Computed values

1. AB-type thermal ALD process (A = TiCl4, B = SiH3CH3) for TiSi2 on Si-terminated TiSi2(111) in the C54 structure, doses: 10 Pa for 2 s then 100 Pa for 10 s, with 5 s purges: a mean-field microkinetic model on optB88-vdW//rev-vdW-DF2 (worse than guessing on published processes) (remark: this model missed its lab check; saturation is unsure, as dense layers rebuild the surface; no growth of TiSi2, with solid C favoured; that may be false, as this functional puts deposition too far uphill) net Si GPC at 400 °C 0.00 atoms/nm², net Ti GPC at 400 °C 0.00 atoms/nm²
2. CH2N adsorbed on N-terminated ε-TaN(10-11): rev-vdW-DF2 q_Bader(ads) -1.32 e, change in work function due to adsorption of one adsorbate per 1.12 nm² -0.10 eV, highest harmonic wavenumber of the adsorbate 2969 cm⁻¹
3. magnesium oxide, yttrium incorporated on the magnesium sublattice (YMg), charge +1, atom: Mg with 6 O at 2.05 to 2.16 Å, 3.1 Å from the defect: HSE06 ΔSCF on r²SCAN geometries (remark: such values missed their lab check, which had only other elements; the frozen core may make Mg's shifts 10 to 20% too large) Mg 2p core-level binding energy shift from the defect-free crystal 0.50 eV
4. amorphous AlF3, reaction AlH* + F* + H2(g) → AlH2* + HF(g) at a top Al atom (originally bonded to 5 F), periodic surface cell, 1.39 nm² in area: ωB97M-V//r²SCAN+rVV10 (remark: not checked against measurements; a state may be metastable; one site of one small amorphous model) reaction energy for uptake of the ligand 2.20 eV
5. gas-phase reaction [ZnMe(NMe2)]2 → 2 ZnMe(NMe2): r²SCAN-D4//PBE0-D3(BJ) (remark: not checked against measurements) ΔH_diss(298 K) 122.6 kJ mol⁻¹
6. CH3CH(C)NC(CH3)O on the (0001) surface of cobalt: RPBE//rev-vdW-DF2 (remark: the same calculation in rev-vdW-DF2 missed its lab check) formation energy w.r.t. CH4(g) + NH3(g) + H2O(g) + H2(g) 6.99 eV
7. gaseous SnCl4(NMe3), name: tetrachloro(trimethylamine)tin: ωB97M-V//ωB97X-D3(BJ) Cl 3p contribution to the orbital from which the electron is removed in vertical ionisation 99 %, r.m.s. radius of the orbital that loses an electron on vertical ionisation 1.9 Å
8. aqueous Si-Si bond oxidation reaction Si(SiH3)2(OH)-SiH3 + Br2 (cluster model of silicon), concerted oxidation with 3 additional explicit waters, etchant concentration 1 mol L⁻¹: r²SCAN-D4/SMD//B3LYP-D4 (remark: this method missed its lab check; the change with temperature is unreliable) log10 of the reaction rate per bond in 1/s from the Eyring equation at 80 °C with 1 M etchant 5.1
9. hydroxylated monoclinic HfO2(-111), with 2.3 terminal OH and 2.3 bridging OH per nm², F atom (bonded to Xe) of intact adsorbed XeF2, coverage 0.76 per nm²: HSE06 ΔSCF on r²SCAN+rVV10 geometries (remark: its lab check passed, but had no case like this; at best metastable, as a reacted form is lower; less sure, as electrons probably drifted into a level that the hole pulls down) F 1s XPS binding energy referred to the vacuum level of the surface before adsorption and calibrated to a single measured peak 690.42 eV
10. C2H4* on CH3C-precovered Rh(111), 6.0 CH3C nm⁻², slab area 1.01 × 10⁻¹⁴ cm² per cell: rev-vdW-DF2 nearest surface Rh distance from adsorbate C 2.19 Å, C-H bond length of the adsorbed species 1.09 Å, C-C bond length of the adsorbed species 1.41 Å
11. elementary step CH2NHC* + * → CHNHC* + H* on Ir(111): r²SCAN+rVV10//rev-vdW-DF2 (remark: the same calculation in rev-vdW-DF2 missed its lab check) forward activation barrier from the adsorbed reactant 0.82 eV
12. the reaction MoO2Cl2(g) + 2/3 NH3(g) → Mo(s) + 1/3 N2(g) + O2(g) + 2 HCl(g): CCSD(T) with measured sublimation enthalpies reaction enthalpy at 298 K 4.72 eV
13. CH3C(C)CHC(C)CH3 adsorbed on Ru(0001) precovered with 3.9 O per nm², 1.02 nm² cell: r²SCAN+rVV10//rev-vdW-DF2 (remark: the same calculation in rev-vdW-DF2 missed its lab check on clean surfaces) formation energy with CH4(g) and H2(g) as reference states 6.11 eV, change in adsorption energy relative to the clean surface (positive = weaker binding) 0.87 eV
14. amorphous InGaZnO4, O atom (bonded to 3 Ga; 3.78 Å from the defect) at interstitial H (charge -1; as H on metal; nearest metals In at 2.1 Å, In at 2.1 Å, Zn at 2.7 Å, Ga at 2.7 Å and In at 2.7 Å): r²SCAN (remark: such values missed their lab check; a learned potential made the glass; usually not the lowest form at this charge) ¹⁷O C_Q 5.26 MHz, asymmetry parameter η of the electric field gradient tensor 0.33
15. K atom dissolved interstitially in amorphous GeO2, charge state q = +1, arithmetic mean over cells: HSE06 on r²SCAN geometries (remark: not checked against measurements; a learned potential made the glass) Em for migration 10 Å away from the lowest-energy site 0.64 eV
16. gaseous BCl2(OtBu), name: (tert-butoxy)dichloroborane: B2GP-PLYP-D3(BJ)//ωB97X-D3(BJ) (remark: not checked against measurements; the ion is at best metastable; a dipole-bound anion wouldn't show in this basis) EA_adiab -0.35 eV
17. InF3(01-12), reaction In* + 3 F* + 3 SiBr4(g) → In vacancy + InBr3(g) + 3 SiFBr3(g) at a top In atom (originally bonded to 6 F), periodic surface cell, 1.17 nm² in area: HSE06-D3(BJ)//r²SCAN+rVV10 (remark: r2SCAN+rVV10 missed its lab check on which materials etch) ΔE_rxn per atom removed (overall reaction) 0.84 eV
18. gaseous InH2(OH2), name: aquadihydridoindium: binary-encounter-Bethe (BEB) theory on Hartree-Fock orbitals with an ωB97M-V threshold (remark: not checked against measurements) maximum total ionisation cross section by electron impact 7.64 Å², E(σ_max) for electron-impact ionization 71 eV
19. second transition state in the aqueous cleavage of the Si-O bond of Si(OH)2(O⁻)-OSiH3 (a cluster model of SiO2 in an alkali) by H3PO4, 3 further explicit waters, etchant at 1 mol/L, associative path; at this point: Si-O breaks and H transfer: B3LYP-D4/C-PCM Si–O_LG distance (LG: leaving group) 1.908 Å, abs(ν_imag) 680 cm⁻¹
20. β-silicon nitride, sulfur incorporated on the nitrogen sublattice (SN), energetically preferred configuration in each charge state: r²SCAN (remark: not checked against measurements) minimum principal component of the elastic dipole tensor, charge state +1, Fermi level at the valence band maximum (positive for expansion) 10.0 eV, median eigenvalue of Pij for q = +1 and EF = Ev (positive = lattice expansion) 22.3 eV, elastic dipole tensor, max. principal value (q = +1, EF at VBM, > 0 for expansion) 22.3 eV
21. carbon (C) (Fd-3m, #227), substitutional Er atom: r²SCAN with HSE06 band edges (remark: not converged with the cell's size; this method missed its lab check on levels) E_ZPL (electron capture, initial charge 0) 2.81 eV, lattice reorganization energy λ (e⁻ capture, initial q = 0) 0.36 eV, average phonon energy ⟨ħω⟩ for electron trapping at a defect of charge 0 67 meV, classical nonradiative multiphonon (NMP) barrier for electron capture in charge state 0 4.21 eV, 300 K emission peak width (FWHM) for capture of a CBM electron by the 0 charge state 0.39 eV
22. gas-phase reaction Ir(allyl)(cod) → Ir(cod) + allyl, cod: 1,5-cyclooctadiene: a collision-limit estimate on r²SCAN-D4//PBE0-D3(BJ) (remark: not checked against measurements) upper bound on log10(k∞/s⁻¹) at 200 °C -20.0, upper bound on log10(k∞/s⁻¹) at 300 °C -13.0, upper bound on log10(k∞/s⁻¹) at 400 °C -8.1
23. Zn diffusion in bulk fcc Cu: r²SCAN (remark: this method missed its lab check) migration energy of the Zn–vacancy pair on Cu sites 0.81 eV
24. the gas-phase dissociative electron attachment e⁻ + HfCl4(NMe3) → HfCl4⁻ + NMe3: PBE0-D3(BJ)//ωB97X-D3(BJ) (remark: not checked against measurements) thermochemical threshold at 0 K -0.10 eV